orthorhombic NiRuTaO₆ [Pmmm] was studied in r2SCAN+U, where its density equals 7.39 g/cm³ and its energy above competing phases equals 21 meV/atom.
Within r2SCAN, V2P [Pnnm] is found to have a density of 5.70 g/cm³, an energy above competing phases of 18 meV/atom, a cohesive energy of 5.10 eV/atom and a states at Fermi level of 0.48 per eV per atom.